{"formula": "substitutional Co_Si at the coincidence-site interface of C54-structure TiSi2(001) with a graphene bilayer", "case": "substituting for Si 2.0 Å from the interface plane, one solute atom per 0.59 nm², matched at 1:4 surface cells, rotated by 0.1°, graphene strained by -2.8% and -3.4%, with a the shortest axis and c the longest", "xc": "r2SCAN+rVV10", "remark": "not checked against measurements; an idealized interface, with no sites tried inside the graphene", "segregation energy from substitutional solution in the TiSi2 bulk (negative when the solute is bound) [eV]": -2.17}
{"formula": "Ni-for-Si substitution at the coherent TiSi2(C54)(001)/O-terminated SiO2(α-quartz)(0001) interface", "case": "substituting on the most open Si site, one solute atom per 0.59 nm², matched at 1:1 surface cells, rotated by 0.1°, SiO2 strained by -2.9% and -3.4%, with a the shortest axis and c the longest", "xc": "r2SCAN", "remark": "not checked against measurements; an idealized interface, with no sites tried inside the SiO2", "segregation energy from substitutional solution in the TiSi2 bulk (negative when the solute is bound) [eV]": -1.26}